* rhombohedral ordered MgSn0.5Ge0.5O3 (R3), +2% uniaxial strain along [11-20], other dimensions held: rigid-ion Morse (force field) elastic strain energy 4.302 meV/atom, applied uniaxial stress (σ > 0 for tension) 6.275 GPa
* rhombohedral ordered Ga0.5Al0.5P (R3m), +3% biaxial strain in the (11-20) plane: MACE-MPA-0 (machine-learned potential) elastic strain energy 19.41 meV/atom, mean in-plane stress (negative in compression) 4.878 GPa
* monoclinic ordered GeS0.25Se0.75 (P2_1), -1.2% uniaxial strain along [010]: rev-vdW-DF2 elastic strain energy 0.261 meV/atom, applied uniaxial stress (σ > 0 for tension) -0.256 GPa
* TiO2-II (Pbcn), +0.75% biaxial strain in the (100) plane: Buckingham (force field) elastic strain energy 0.884 meV/atom, mean in-plane stress (negative in compression) 1.876 GPa